Si-Si bond cleavage in SiH(OH)2-SiH3 (a cluster model of silicon) by OH⁻ in aqueous solution, plus 3 explicit H2O, etchant conc. 1 M, proceeding associatively | ωB97M-V/SMD//B3LYP-D4 (remark: this method missed its lab check) | product-complex free energy at 25 °C, referenced to the free reactants -127.7 kJ mol⁻¹
methylated amorphous SiO2 with 2.8 Si-CH3/nm² and 1.4 OH/nm² (model of SiOCH), bis(ethylcyclopentadienyl)ruthenium adsorbed on a full inhibitor layer of butyltrihydroxysilane (bound by Si(nBu)(OH)3 → SiC4H11O3* + H*; 2.8 per nm²), less one molecule per cell,, supercell area of 1.45 nm² | ωB97M-V//r²SCAN+rVV10 (remark: not checked against measurements; one patch of a glass that a learned potential made; the slab may have a lower form) | non-dissociative adsorption energy (negative if bound) -1.03 eV
amorphous-phase InGaZnO4, O atom (neighbours Ga at 1.88 Å (which has 4 O), Ga at 1.90 Å (4 O), In at 2.12 Å (5 O); 2.72 Å from the defect) at an O vacancy (charge +1; the missing O was bonded to 2 In and 2 Ga; nearest metals In at 2.0 Å, Ga at 2.1 Å, Ga at 2.3 Å, In at 2.6 Å and Zn at 2.9 Å) | r2SCAN (remark: not checked against measurements; a learned potential made the glass; it may ionize in a larger cell; this form is never the stable one in HSE06) | ¹⁷O isotropic hyperfine coupling constant -127 MHz | principal ¹⁷O HFCC (smallest in magnitude) -114 MHz | intermediate-magnitude principal component of the oxygen-17 hyperfine interaction -114 MHz | ¹⁷O hyperfine tensor eigenvalue of greatest magnitude -153 MHz
a-Al2O3 slab with 7.2 surface OH per nm², reaction [C2H5O]* + MoOCl4 → Cl* + [C2H5O]MoOCl3 at a full inhibitor layer of ethanol (bound by EtOH + OH* → C2H5O* + H2O; 5.4 per nm²), less one molecule per cell,, supercell area of 1.11 nm² | HSE06-D3(BJ)//r²SCAN+rVV10 (remark: not checked against measurements; an unconfirmed saddle; one patch of a glass that a learned potential made; the slab has a lower form) | transition-state energy relative to the separated reactants -0.36 eV | activation energy from the adsorbed state 0.44 eV
β-Si3N4(0001) slab terminated by 6.0 NH2 and 6.0 NH per square nanometer of surface, Cl atom (in BCl2H5HfN3; bonded to B; one of 2 alike) of the adsorbed product of the step Hf-N-H* + BCl3 → Hf-N-BCl2* + HCl (earlier: HfCl4 binds at N-H and loses Cl as HCl, then NH3 replaces the grafted group's Cl with NH2, releasing HCl (three times)), surface coverage 0.67 nm⁻² | HSE06 ΔSCF on r²SCAN+rVV10 geometries (remark: its lab check passed, but had no case like this; the product may have lower forms) | Cl 2p3/2 binding energy (referenced to the vacuum level of the adsorbate-free surface, calibrated to one measured line) 202.17 eV
hexagonal GaN, Mg substituting for Ga, charge state -1 | PBEsol | Mg self-force constant along the softest principal axis 12.6 eV/Å² | on-site IFC of Mg (intermediate axis) 13.9 eV/Å² | largest eigenvalue of the on-site force-constant matrix of Mg 13.9 eV/Å²
the gas-phase reaction LaCl2(SH) → LaCl2 + SH | a collision-limit estimate on r²SCAN-D4//PBE0-D3(BJ) (remark: not checked against measurements) | upper-limit estimate of log10(k∞ / s⁻¹) at T = 200 °C -25.8 | upper-limit estimate of log10(k∞ / s⁻¹) at T = 300 °C -18.4 | upper-limit estimate of log10(k∞ / s⁻¹) at T = 400 °C -13.1
pristine RuAl(110), Cl atom (bonded to Al, and to Ru of the surface) of intact adsorbed AlMe2Cl, surface coverage 1.00 nm⁻² | r²SCAN+rVV10 (remark: at best metastable, as a reacted form is lower) | d(Cl–Al) 2.24 angstrom | Cl–Ru bond length to the surface 2.56 angstrom | z − z(top heavy atom of the adsorbate-free surface) 2.6 angstrom
clean Ta(110), reaction aniline → C6H6N* + H* (by C-H scission), supercell area of 1.23 nm² | r²SCAN+rVV10 | dTS(C–H) of the bond cleaved in the reaction 1.48 angstrom | lower limit on the imaginary-mode wavenumber at the TS 1163 cm^-1 | ΔE_ZPE of the transition state with respect to the isolated reactants -0.24 eV
Si in place of one Rh atom 3.3 Å below the Si-terminated MnP-type RhSi(011) surface, crystal axes b, a, c in order of increasing length | BEEF-vdW on rescaled rev-vdW-DF2 geometries (remark: the same calculation in rev-vdW-DF2 missed its lab check on pure metals; a whole plane shifted sideways, so it may depend on the slab's size) | substitutional energy of Si at the Rh site (μ_Si and μ_Rh from the pure solids) 2.49 eV
4H-SiC, Ca substituting for Si, most stable geometry for each charge state | r2SCAN (remark: not checked against measurements) | P_min (q = -1, EF at VBM), lowest principal value of the elastic dipole tensor Pij (P > 0 for expansion) 18.1 eV | middle eigenvalue of the elastic dipole tensor, charge state -1, EF at the valence band maximum (positive for lattice expansion) 20.5 eV | largest principal value of the elastic dipole tensor in charge state -1 with the Fermi level at the VBM (positive for lattice expansion) 20.9 eV
diamond cubic Si, complex of C at an interstitial site and H at an interstitial site, charge -1, C1 symmetry, local vibrational mode: the 6th highest of 6 | r2SCAN | harmonic vibrational frequency 554 cm^-1 | harmonic wavenumber ν̃ with the defect's carbon-12 atom replaced by carbon-13 551 cm^-1